First-principles data

tetragonal Hf₂NbTe₂ [I4/mmm] was studied in r²SCAN+rVV10, where its net magnetization equals 0.00 μB per atom. Within DFT-r2SCAN, monoclinic La₂Fe₂Si₂N [C2/m] is found to have a net magnetization of 0.00 μB per atom. monoclinic La₄OsSi [P2₁/m] was studied in DFT-r2SCAN, where its net magnetization equals 0.00 μB per atom. orthorhombic TaFeSi [Pnma] was studied in DFT-r2SCAN, where its net magnetization equals 0.00 μB per atom. Within DFT-r2SCAN, rhombohedral Hf₂VAl₃ [R3̄m] is found to have a net magnetization of 0.00 μB per atom. Within DFT-PBEsol, orthorhombic Sc₄C₂As [Cmcm] (remark: the magnetic order is undecided) is found to have a net magnetization of 0.11 μB per atom. Within DFT-r2SCAN, cubic Sr₄Ir₆O₁₉ [I23] is found to have a net magnetization of 0.00 μB per atom. Within DFT-r2SCAN, triclinic K₂Mo₂O₇ [P1̄] is found to have a net magnetization of 0.00 μB per atom.